| formula | space group | case | functional | remark | result | experiment |
|---|---|---|---|---|---|---|
| intermetallic Pd3Zn | Pm-3m, cubic | under biaxial strain of +0.75% in the (001) plane | HSE06 | without LO-TO splitting | top zone-centre optical mode 221 cm-1 | - |
| yttrium copper manganese germanide (YCuMnGe2) | I-4m2, tetragonal | uniaxial strain ∥ [110]: -1.5% | r²SCAN | - | lowest zone-center optical phonon frequency (negative if imaginary) 94.71 cm-1 | - |
| intermetallic ScPtAl | P-62m, hexagonal | lattice fixed to that of ScPtGa | HISS+SOC | - | density of states N(E) averaged over approximately E_F ± 0.2 eV 0.467 states/eV per atom | - |
| Sc2HgSe2Te2 | C2, monoclinic | +3% (001) biaxial strain, out-of-plane dimension fixed | r²SCAN | without LO-TO splitting | top zone-centre optical mode 271 cm-1 | - |
| cooperite (PtS) | - | uniaxial strain ∥ [100]: -1.5% | PBEsol | without LO-TO splitting | top zone-centre optical mode 479 cm-1 | - |
| intermetallic VNb2 | I4/mmm, tetragonal | lattice fixed to that of VMo2 | HSE06 | - | density of states N(E) averaged over approximately E_F ± 0.2 eV 1.147 states/eV per atom; Fermi-surface average of v_F 5.098 10⁵ m/s | - |
| intermetallic BaSc2Zn2 | Cmmm, orthorhombic | - | PBEsol | - | V/N 25.7 Å3/atom | - |
| WC-type ZrTe | - | uniaxial strain ∥ [11-20]: +0.75% | CHGNet 0.3.0 (machine-learned potential) | doubtful: it relaxed to a cell whose proportions differ from the given one's by over 8% | lowest zone-center optical phonon frequency (negative if imaginary) 114.2 cm-1 | - |
| intermetallic YZnIn2 | C2/m, monoclinic | - | r2SCAN+D3(BJ)-ATM | - | density of states N(E) averaged over approximately E_F ± 0.4 eV 0.320 states/eV per atom | - |
| calcium palladium gallium silicide (CaPdGa2Si) | Imm2, orthorhombic | - | PBEsol | - | electrical resistivity at 300 K 16.8 micro-ohm cm | - |
| MgLaCu2 | P63/mmc | - | PBEsol | without LO-TO splitting | top zone-centre optical mode 250 cm-1 | - |
| cubic TaNaO3 | - | - | SCAN+rVV10 | - | calculated band gap 2.72 eV | TaNaO3 (orthorhombic perovskite, Pnma): band gap = 4.0 eV |
| Mg9InSn2 | P4/mmm | - | SevenNet-0 (machine-learned potential) | - | incompressibility 39 GPa | - |
| FrSr2F5 | I4/mmm | - | r²SCAN | - | lowest zone-center optical phonon frequency (negative if imaginary) -46.38 cm-1; average high-frequency dielectric constant 2.233; zero-frequency electronic refractive index (directional average) 1.494; linear birefringence (e-ray index minus o-ray index) -0.027 | - |
| BeCdSe2 | P-4m2 | +0.5% biaxial strain in the (001) plane | WC | - | calculated band gap 1.46 eV | - |
| strontium magnesium selenide (Sr2MgSe3) | P-3m1, trigonal | - | PBEsol | - | lowest zone-center optical phonon frequency (negative if imaginary) 76.95 cm-1; average high-frequency dielectric constant 5.937; mean κ_lat (T = 300 K) 3.423 W m-1 K-1; basal-plane (⊥ c) lattice thermal conductivity at room temperature 3.083 W m-1 K-1; c-axis component of the lattice thermal conductivity tensor at room temperature 4.104 W m-1 K-1; Tr(κ_L)/3 at room temperature with zero isotopic mass variance 3.493 W m-1 K-1 | - |